The (010) surface of P2Te3 in No. 14 was studied in r2SCAN+rVV10, where its surface energy γ equals 0.19 J/m².
Within DFT-HSE06, PdTeIBr in No. 2 is found to have a calculated energy gap of 0.36 eV.
Ti2CrB2 (titanium chromium boride) in No. 127 was studied in DFT-PBEsol, where its theoretical density equals 5.40 g/cm³, its ΔE vs. competing phases equals 26 meV per atom and its DOS at the Fermi level equals 0.57 per eV per atom.
CdAlSbS in No. 160 was studied in r2SCAN+rVV10, where its calculated smallest direct band-gap energy E_g,dir equals 0.64 eV.